With DFT-LDA, we obtain for polar Pca2₁ ZrO2 with cation-site fractions of 3.12% Al and 3.12% V (stress-free, one quasi-random Zr30AlVO64 cell, lowest unconstrained path found for polarization reversal in 32 formula units) (remark: not checked against measurements) a switching barrier E_b of 9.3 meV per formula unit.